Simulation summary

[r2SCAN+rVV10] GaGeTe(0001) (R-3m) grown on Zn3P2(101) (P42/nmc): ideal work of separation = 0.39 J/m2, shortest interfacial contact distance = 2.80 angstrom, interface dipole potential step ΔV = -0.70 eV
[r2SCAN+rVV10] CuAu(101) on Ta2O5(111) (B-type pentoxide structure) (remark: this method failed a lab check: a work of adhesion's change between two substrates): ideal work of separation = 0.70 J/m2, work of adhesion (lesser of the work of separation and twice the metal surface energy) = 0.70 J/m2, contact angle (CA) = 120 degrees